Calculated properties

r2SCAN+rVV10 run on La8Ir3PTe4 (R-3m, rhombohedral) finished: mean atoms-in-molecules (AIM) charge on La = 1.55 e, mean atoms-in-molecules (AIM) charge on Ir = -1.88 e, mean atoms-in-molecules (AIM) charge on P = -1.75 e, mean atoms-in-molecules (AIM) charge on Te = -1.26 e
r2SCAN+rVV10 run on Sn5Sb4Te (Immm, orthorhombic) finished: shortest Sn–Sb distance = 3.03 angstrom, shortest Sn–Te distance = 3.06 angstrom
r2SCAN run on CuInVO5 (P2_1/c, monoclinic) finished: convex hull distance ΔE_hull = 9 meV/atom, cohesive energy E_c = 5.04 eV per atom, theoretical density = 5.18 g/cm3
r2SCAN run on YCo2Ga (R-3m, rhombohedral) finished: mean atoms-in-molecules (AIM) charge on Y = 1.65 e, mean atoms-in-molecules (AIM) charge on Co = -0.63 e, mean atoms-in-molecules (AIM) charge on Ga = -0.39 e
r2SCAN+rVV10 run on Cs3NpSn2Te6 (C2/m, monoclinic) finished: tin electric field gradient (V_zz) = -1.02 ×10²¹ V/m², EFG asymmetry parameter η at the Sn site = 0.19
r2SCAN run on BaCuAg (I-4m2, tetragonal) finished: smallest copper–copper separation d_min = 2.43 angstrom, shortest Cu–Ag distance = 2.65 angstrom, shortest Ba–Cu distance = 3.42 angstrom, shortest Ba–Ag distance = 3.45 angstrom
r2SCAN run on La3CuAl3 (C2/m, monoclinic) finished: Drude plasma frequency = 2.44 eV, RMS Fermi velocity = 2.91 ×10⁵ m/s, λ × ρ_0 = 26.3 ×10⁻¹⁶ Ω m², minimum plasma frequency = 2.10 eV, maximum plasma frequency = 2.76 eV, resistivity × MFP along the best axis = 22.9 ×10⁻¹⁶ Ω m²
r2SCAN+rVV10 run on HfSe2Cl12 (Fdd2, orthorhombic) finished: shortest Se–Cl distance = 2.18 angstrom, shortest Hf–Cl distance = 2.45 angstrom
r2SCAN+rVV10 run on kingite (Al3(PO4)2F3·7H2O) finished: mean atoms-in-molecules (AIM) basin volume for Al = 3.1 Å³, mean atoms-in-molecules (AIM) basin volume for H = 1.6 Å³, mean atoms-in-molecules (AIM) basin volume for P = 2.7 Å³, mean atoms-in-molecules (AIM) basin volume for O = 15.6 Å³, mean atoms-in-molecules (AIM) basin volume for F = 13.5 Å³
r2SCAN shifted to the HSE06 gap run on Ba3In2O4S2 (I4/mmm, tetragonal) finished: long-wavelength refractive index = 2.21, ε_∞ = 4.89, refractive index n (λ = 589 nm) = 2.37, long-wavelength birefringence = 0.019, birefringence Δn at 589 nm = 0.128, direct optical absorption onset E_onset at 1 μm⁻¹ = 1.39 eV
r2SCAN run on CaRu2CP (Cmcm, orthorhombic) finished: unscreened Drude plasma energy = 3.50 eV, lowest bare plasma energy over all polarisations = 3.31 eV, lowest-energy plasmon = 18.43 eV, absorptance averaged over the solar spectrum in the opaque limit = 50 %, VLT (10 nm film) = 29 %, spectral width of the indefinite-permittivity range = 0.00 eV
r2SCAN run on RbCrO3Cl (P2_1/c, monoclinic) finished: B/G ratio = 1.90, longitudinal sound velocity = 2.97 km/s, v_t = 1.65 km/s, Debye-averaged speed of sound = 1.84 km/s, Debye temperature = 200 K, theoretical minimum κ_L = 0.47 W/mK
r2SCAN+U shifted to the HSE06 gap run on BaNiPdO4 (Imma, orthorhombic) finished: long-wavelength refractive index = 2.40, ε_∞ = 5.77, refractive index n (λ = 589 nm) = 2.61, long-wavelength birefringence = 0.226, birefringence Δn at 589 nm = 0.283, direct optical absorption onset E_onset at 1 μm⁻¹ = 2.37 eV
r2SCAN+rVV10 run on SrCaAuSb (F-43m, cubic) finished: average volume per atom = 27.9 Å^3/atom
r2SCAN run on Cr2MnCo (F-43m) finished: unscreened Drude plasma energy = 2.08 eV, lowest-energy plasmon = 9.22 eV, absorptance averaged over the solar spectrum in the opaque limit = 45 %, VLT (10 nm film) = 14 %, average interband ε₂ between 800 and 2500 nm = 26
r2SCAN run on Y2NiPd3Ge4 (P-4m2) finished: mean atoms-in-molecules (AIM) charge on Y = 1.78 e, mean atoms-in-molecules (AIM) charge on Ni = -0.29 e, mean atoms-in-molecules (AIM) charge on Pd = -0.92 e, mean atoms-in-molecules (AIM) charge on Ge = -0.13 e
r2SCAN run on Pr6Pd13Cd4 (Im-3m, cubic) finished: reflectivity at 450 nm = 52 %, reflectivity at 550 nm = 52 %, reflectivity at 633 nm = 54 %, reflectivity at 650 nm = 56 %
r2SCAN run on RbNa2Np2O7 (I4/mmm, tetragonal) finished: magnetization M = 0.08 μB per atom
r2SCAN run on BaLa2TiN4 (Cmcm, orthorhombic) finished: per-atom electron population of the occupied Ti(3d) states = 2.4, titanium 3d band centre (filled states only, valence band top at zero) = -2.15 eV, per-atom electron population of the occupied N(2p) states = 4.1, nitrogen 2p band centre (filled states only, valence band top at zero) = -1.51 eV
r2SCAN run on Sr2Au4Zn3In (P-4m2, tetragonal) finished: Drude plasma frequency = 4.94 eV, RMS Fermi velocity = 7.28 ×10⁵ m/s, λ × ρ_0 = 15.3 ×10⁻¹⁶ Ω m², minimum plasma frequency = 3.75 eV, maximum plasma frequency = 5.44 eV, resistivity × MFP along the best axis = 12.5 ×10⁻¹⁶ Ω m²
r2SCAN run on Ir3Se8 (R-3, rhombohedral) finished: unscreened Drude plasma energy = 2.18 eV, lowest bare plasma energy over all polarisations = 1.12 eV, absorptance averaged over the solar spectrum in the opaque limit = 59 %, VLT (10 nm film) = 26 %, average interband ε₂ between 800 and 2500 nm = 5.2
r2SCAN run on NiTi2S4 (Cm) finished: Drude plasma frequency = 0.63 eV, RMS Fermi velocity = 1.97 ×10⁵ m/s, λ × ρ_0 = 277 ×10⁻¹⁶ Ω m², minimum plasma frequency = 0.45 eV, maximum plasma frequency = 0.76 eV, resistivity × MFP along the best axis = 206 ×10⁻¹⁶ Ω m²
r2SCAN run on Co3Ni (C2/m) finished: elastic stiffness C44 = 118 GPa, elastic stiffness C55 = 92.4 GPa, elastic stiffness C66 = 52.9 GPa, elastic stiffness C15 = 31.8 GPa, elastic stiffness C25 = 42.1 GPa, elastic stiffness C35 = -66.9 GPa
r2SCAN+rVV10 run on NbMoS4 (P-6m2) finished: shear modulus G = 33.7 GPa, elastic modulus (E) = 83.8 GPa, Poisson ratio = 0.24, theoretical density = 4.69 g/cm3, bulk modulus (K) = 37.1 GPa, universal anisotropy = 5.6
r2SCAN+rVV10 run on Cs2AgLuCl6 (Fm-3m, cubic) finished: formation energy per atom = -2.22 eV per atom
r2SCAN run on ZrTi2S (Cmcm) finished: average volume per atom = 16.4 Å^3/atom
r2SCAN run on Nb2FeSi2 (Immm, orthorhombic) finished: shear modulus G = 112 GPa, elastic modulus (E) = 284 GPa, Poisson ratio = 0.26, theoretical density = 6.90 g/cm3, bulk modulus (K) = 198 GPa, universal anisotropy = 0.46
HSE06 run on C8H14ClNO (P21) finished: computed energy band gap = 5.06 eV
r2SCAN run on ScIrPtGa (Pmmm, orthorhombic) finished: bulk modulus K = 191 GPa
r2SCAN+U run on CaCo2O2(PO4)2 (Fddd, orthorhombic) finished: shortest P–O distance = 1.53 angstrom, shortest Co–O distance = 1.78 angstrom, shortest Ca–O distance = 2.37 angstrom
r2SCAN run on Rb2AgCl2F2 (I4/mmm) finished: ε_2^inter(3 eV) = 1.6, ε_2^inter(5 eV) = 0.03
r2SCAN run on AgMn(SeO4)2 (P-1) finished: dE_g/dP = -57.0 meV/GPa, computed hydrostatic deformation potential of the gap (dE_g/dlnV) = 1.77 eV, computed volume deformation potential of the minimum direct band gap = 1.79 eV, fractional change in magnetic moment per fractional change in volume = 0.01, bulk modulus (K) = 31.0 GPa